DFT results

Within HSE06 hybrid DFT, CaMgZn4N4 (space group P-3m1, no. 164) is found to have a volume per atom of 12 Å³ per atom. Within r2SCAN+U fit to orders, BaFe2O4 (space group Ama2, no. 40) is found to have a spin-wave bandwidth from exchange constants fitted to magnetic orderings of 135 meV, a Curie-Weiss temperature from energy mapping of -1331 K, a magnon velocity v_m by energy-mapping analysis of 41.6 km s⁻¹ and a mean-field Néel temperature T_N from energy mapping of 1310 K. NaSrAuGe (space group Ama2, no. 40) was studied in DFT (PBE), where its volume per atom equals 26 Å³ per atom. NaScS2 (space group R-3m) was studied in HSE06, on the structure from r2SCAN+rVV10, of the electrons alone, at long wavelengths, where its refractive index n (HSE06) equals 2.270 and its birefringence at the HSE06 level equals 0.334.